{"compound": "a free-standing (111) film of 6 cation layers cut from polar orthorhombic (Pca21) ZrO2", "system": "polar axis c, with 1 × (OH⁻ added on the positive face and H⁺ added on the negative face), doped with 1 Al for Zr and 1 interstitial H per 46 Å² cell, dopants in the outermost cation layer at the polarization's positive face", "method": "one-shot HSE06 on r2SCAN+rVV10 orbitals and geometries", "remark": "not checked against measurements", "dissolution energy of aluminium from α-alumina and H₂O, with monoclinic ZrO₂ as by-product [eV per Al]": -0.234}
{"compound": "isolated slab with 6 metal-atom layers built from bulk ferroelectric Pca21 HfO₂ in the (111) orientation", "system": "P ∥ c, 1×2 supercell of area 90 Å², 2 OH⁻/H⁺ adsorbate pairs on the +/− polar faces, 2 Al on Hf sites plus 1 V_O, dopants in the first cation layer at the + face", "method": "LDA on r2SCAN+rVV10 geometries", "remark": "not checked against measurements; includes a lasting rearrangement of the host", "ΔE_sol vs. corundum and monoclinic HfO₂ [eV per Al]": 0.438}